DFT results

r2SCAN predicts that La₂MgPt₂ intermetallic in P4/mbm, tetragonal has a states at the Fermi level per eV per atom of its element (La 5d) of 0.99, a states at the Fermi level per eV per atom of its element (La 4f) of 0.10 and a states at the Fermi level per eV per atom of its element (Pt 5d) of 0.14.
r2SCAN gives La₂In intermetallic in P-6m2, hexagonal a states at the Fermi level per eV per atom of its element (La 5d) of 0.71, a states at the Fermi level per eV per atom of its element (La 4f) of 0.091, a states at the Fermi level per eV per atom of its element (In 5s) of 0.016 and a states at the Fermi level per eV per atom of its element (In 5p) of 0.52.